Computed values

cubic Nb3Sn(110) grown on half-Heusler TaRuSb(110) / r²SCAN+rVV10 / shortest interfacial contact distance: 2.55 Å / interfacial dipole: -0.40 eV
cubic BaMoO3(110) grown on trigonal BeF2(10-11) / r²SCAN+rVV10 / shortest interfacial contact distance: 1.52 Å / interfacial dipole: -0.84 eV
Fdd2 Y3Ge5(011) on Pmc21 InGaN2(100) [wurtzite (11-20)] / r²SCAN+rVV10 / shortest interfacial contact distance: 1.92 Å / interfacial dipole: 0.41 eV
trigonal Ta2C(0001) grown on hexagonal SrP(10-10) / r²SCAN+rVV10 / shortest interfacial contact distance: 2.56 Å / interfacial dipole: 2.78 eV